## wurtzite Al0.67Sc0.33N(0001) capacitor with short-circuited Au(111) electrodes, 8 cation planes thick, ordered alloy with zigzag chains of the rarer cation, fcc Au strained to fit the film, abrupt single-domain model, at the interface that the polarization points toward
r2SCAN+rVV10 results
remark: not checked against measurements; an electrode reconstructed
areal density of contacts from the film's Al to the electrode's Au: 7.2 per nm²
shortest length of contacts from the film's Al to the electrode's Au: 2.59 Å
mean length of contacts from the film's Al to the electrode's Au: 2.64 Å
areal density of contacts from the film's Sc to the electrode's Au: 14.5 per nm²
shortest length of contacts from the film's Sc to the electrode's Au: 2.89 Å
mean length of contacts from the film's Sc to the electrode's Au: 3.19 Å